With r2SCAN, we obtain for Nb3Be2 (P4/mbm) an interband ε2 (3 eV) of 17 and an interband ε2 (5 eV) of 13.
With r2SCAN, we obtain for ZrTaC (C2/m) an interband ε2 (0.5 eV) of 44, an interband ε2 (0.75 eV) of 27, an interband ε2 (1 eV) of 24, an interband ε2 (1.25 eV) of 20, an interband ε2 (1.5 eV) of 20 and an interband ε2 (2 eV) of 18.
Calculations on Sr5AgIn4 (#123) with r2SCAN yield an interband ε2 (3 eV) of 6.2 and an interband ε2 (5 eV) of 4.0.
With r2SCAN, we obtain for Mg4Ir2GaSi (#187) an interband ε2 (0.5 eV) of 12, an interband ε2 (0.75 eV) of 9.1, an interband ε2 (1 eV) of 13, an interband ε2 (1.25 eV) of 11, an interband ε2 (1.5 eV) of 13 and an interband ε2 (2 eV) of 15.
Calculations on ZrZnGa (#187) with r2SCAN yield an interband ε2 (0.5 eV) of 14, an interband ε2 (0.75 eV) of 19, an interband ε2 (1 eV) of 24, an interband ε2 (1.25 eV) of 25, an interband ε2 (1.5 eV) of 24 and an interband ε2 (2 eV) of 19.
With r2SCAN+rVV10, we obtain for HoInTe2 (#166) an interband ε2 (3 eV) of 24 and an interband ε2 (5 eV) of 12.
Calculations on VIrGe (#187) with r2SCAN yield an interband ε2 (3 eV) of 19 and an interband ε2 (5 eV) of 11.
Calculations on Zr2Cu2Si3 (#63) with r2SCAN yield an interband ε2 (3 eV) of 18 and an interband ε2 (5 eV) of 11.